Calculated properties

| crystal | space group | case | experiment | functional | result |
|---|---|---|---|---|---|
| trigonal Pd$_{3}$TeS$_{3}$Se$_{2}$ | P3m1 | on the lattice of Pt3TeS3Se2 | - | r2SCAN+D3(BJ) | DOS within ~0.2 eV of E$_{F}$ 0.319 states/eV per atom |
| BaCdTe2 | I-4m2 | - | - | DFT-PBEsol | calculated density 6.061 g cm⁻³; mean NN distance 3.015 angstrom; cell parameter a 4.333 angstrom; c 14.74 angstrom; mean distance between the cadmium site and the 4 closest atoms 2.824 angstrom |
| tetragonal In$_{3}$HfY$_{2}$ | P4/mmm | - | - | DFT-PBEsol | c$_{33}$ 110.9 GPa; c$_{44}$ 62.97 GPa; direction-averaged Drude plasma frequency 4.054 eV; basal-plane Drude plasma energy ħω_p 4.528 eV; Drude plasma frequency for light polarized along c 2.880 eV; ρ$_{0λ}$ averaged over transport directions 13.99 10⁻¹⁶ Ω m² |
| tetragonal NaCsH$_{2}$I$_{4}$ | I422 | - | - | DFT (LDA) | electron effective mass 0.32 m_e |
| trigonal Al$_{2}$BP$_{2}$As | P3m1 | +0.5% biaxial strain in the (0001) plane | - | DFT (r2SCAN) | E(ε) − E(0) 0.571 meV atom⁻¹; mean in-plane stress σ$_{∥}$ (positive = tensile) 1.028 GPa |
| orthorhombic GaInPSb | P222$_{1}$ | - | - | DFT-PBEsol | B$_{0}$ 58 GPa |
| orthorhombic SnTi$_{3}$ | - | - | - | r2SCAN+SOC | DOS within ~0.2 eV of E$_{F}$ 0.880 states/eV per atom |
| tetragonal Al$_{2}$GaTl$_{2}$N$_{5}$ | I$\bar{4}$m2 | - | - | PET-OMAD-S+D3(BJ) (machine-learned potential) | B$_{0}$ 160 GPa |
| AlBiS2 | P2/c | - | - | DFT-PBEsol | volume per atom 21.6 Å³ per atom |
| orthorhombic IrTi$_{2}$Si$_{5}$ | C222 | - | - | PBEsol+DMFT | largest persistent d-electron local moment in the paramagnet 0.125 μ_B; max. instantaneous d moment 1.644 μ_B; ratio of the quasiparticle effective mass to the band mass 1.091 |
| tetragonal CdZnPt$_{8}$Co$_{2}$ | I4/mmm | - | - | MACE-MPA-0 (machine-learned potential) | B$_{0}$ 214 GPa |
| rhombohedral ordered BaGa$_{0.5}$Al$_{0.5}$ | R3m | - | - | hybrid DFT (HSE06) | c$_{44}$ 2.51 GPa; Poisson's ratio (Voigt–Reuss–Hill average) 0.268 |
| monoclinic ordered GaP$_{0.5}$Sb$_{0.5}$ | Cm | - | - | r2SCAN+rVV10 | enthalpy of formation -0.29 eV per atom |
| monoclinic In$_{3}$ZnSr$_{2}$ | Cm | - | - | DFT (r2SCAN) | resistivity ρ at 300 K 34.0 μΩ cm |
| cubic CoRuMgSi | F$\bar{4}$3m | - | - | DFT-PBEsol | volume per atom 12.2 Å³ per atom |
| trigonal Nb$_{4}$V$_{2}$C$_{3}$ | P$\bar{3}$m1 | - | - | DFT-PBEsol | lowest optical phonon frequency at Γ (imaginary shown as negative) 19.72 cm⁻¹ |
| CoAl4 | I4/mmm | - | - | PBEsol+DMFT | largest persistent d-electron local moment in the paramagnet 0.140 μ_B; max. instantaneous d moment 1.298 μ_B; ratio of the quasiparticle effective mass to the band mass 1.177 |
| trigonal Ir$_{2}$Pt | P$\bar{3}$m1 | - | - | DFT (r2SCAN) | volume per atom 14.6 Å³ per atom |
| Sc2Fe3Ir | R-3m | - | - | DFT-PBEsol | c$_{13}$ 106.6 GPa; c$_{33}$ 294.8 GPa; c$_{44}$ 68.70 GPa; maximum site-projected spin moment 1.796 μ_B; Poisson's ratio (Voigt–Reuss–Hill average) 0.300; longitudinal sound speed in the polycrystalline material 5.281 km s⁻¹ |
| orthorhombic Sn$_{3}$ZrO$_{8}$ | Immm | - | - | PET-OMAD-S (machine-learned potential) | isotropic shear modulus μ (Hill approximation) 58.03 GPa; Hill-averaged Young's modulus 157.8 GPa; ω$_{max}$(Γ) of the simulation cell 741.0 cm⁻¹; alloy formation enthalpy from the P42/mnm parent compounds SnO$_{2}$ and ZrO$_{2}$ 19.45 meV atom⁻¹; Poisson's ratio (Voigt–Reuss–Hill average) 0.360; longitudinal sound speed in the polycrystalline material 6.409 km s⁻¹ |
| tetragonal CrTi$_{2}$Mg | P4/mmm | - | - | DFT-PBEsol | Debye temperature Θ$_{D}$ from the average sound velocity 326.8 K |
| monoclinic AgNaO$_{2}$ | C2/c | - | - | DFT-PBEsol | lowest optical phonon frequency at Γ (imaginary shown as negative) 109.8 cm⁻¹; orientationally averaged electronic relative permittivity ε$_{r}$,∞ 4.755; isotropically averaged refractive index n(λ → ∞) 2.180 |
| monoclinic silver carbonate | - | at 7.5 GPa | Ag2CO3 (monoclinic, P21/m) at ambient pressure: band gap 2.5 eV | DFT-PBEsol | calculated bandgap energy 0.54 eV |
| monoclinic Al$_{2}$Au$_{2}$SeS$_{3}$ | Cm | - | - | DFT-PBEsol | volume per atom 23.1 Å³ per atom |